Calculated properties

InP (indium phosphide), vacancy–Sn defect pair (V$_{P}$–Sn$_{In}$), Q = +1, S = 1/2, point group ~Cs | PBEsol on HSE06 geometries (remark: this charge is never the stable one) | total indium spin population 0.48 electrons | total phosphorus spin population 0.42 electrons | total tin spin population 0.11 electrons